Simulation summary

crystal	functional	remark	rate per path of exchange with a surface atom (25 °C) [s⁻¹]	rate per path of exchange with a surface atom (100 °C) [s⁻¹]	rate per path of exchange with a surface atom (250 °C) [s⁻¹]	rate per path of exchange with a surface atom (400 °C) [s⁻¹]
isolated Mo adatom on W(211)	transition-state theory on RPBE with PBEsol's prefactor	the same calculation in r2SCAN+rVV10 missed its lab check on barriers; the prefactor is assumed, and may be tenfold off	6.4e-19	9.2e-13	9.8e-06	0.076
a single Mo adatom on two layers of pseudomorphic Co on Cu(100)	transition-state theory on PBEsol	not checked against measurements; functionals disagree on its spin; the added element's arrangement is assumed; the prefactor is assumed, and may be tenfold off	2300	140000	1.5e+07	2e+08
single W adatom on Pd(1 ML, pseudomorphic)/Mo(110)	transition-state theory on r2SCAN+rVV10	not checked against measurements; the adatom is metastable, as it's lower once it enters or rearranges the surface; the added element's arrangement is assumed; the prefactor is assumed, and may be tenfold off	4.1e+07	4.5e+08	6.9e+09	3.2e+10
isolated Ru adatom on Ta(110) with 25% Cr in the top layer	transition-state theory on RPBE with PBEsol's prefactor	not checked against measurements; the added element's arrangement is assumed; the prefactor is assumed, and may be tenfold off	3.8e-06	0.014	160	28000
single Co adatom on Au(1 ML, pseudomorphic)/Ru(0001)	transition-state theory on r2SCAN+rVV10	not checked against measurements; a lower route may have been missed; the added element's arrangement is assumed; the prefactor is assumed, and may be tenfold off	0.012	8.9	17000	1.1e+06